DFT results

| compound | case | method | remark | Ga 1s binding energy shift in the initial-state approximation, relative to the Ga mean in the pristine film [eV] | Ga 1s binding energy shift without final-state effects, relative to the same atom in the absence of the defect [eV] |
|---|---|---|---|---|---|
| amorphous InGaZnO4 generated with a cooling rate of 3 K/ps | Ga atom (bonded to 4 O; 2.98 Å from the defect) at interstitial H (charge +1; as a hydroxyl; nearest metals Zn at 2.4 Å, In at 2.7 Å, Zn at 2.9 Å, Ga at 3.0 Å and Zn at 3.0 Å) | r²SCAN | not checked against measurements; a learned potential made the glass; includes a lasting rearrangement of the glass; without the cell's charged background, about 0.2 eV higher per unit of positive charge; with the core hole its sign may differ | 0.55 | 0.36 |